Task: estimate the HSE06 result for NiCO5 in P1 (90° spiral magnetic order) (remark: doubtful: the run may have ended in a false, metastable or unconverged electronic or spin state).
Answer: magnetic energy difference E − E(FM start) 6.826 meV per Ni atom

Task: estimate the LDA result for NiC2N2SeS in Cm (uud state) (remark: doubtful).
Answer: magnetic energy difference E − E(FM start) 15.55 meV per Ni atom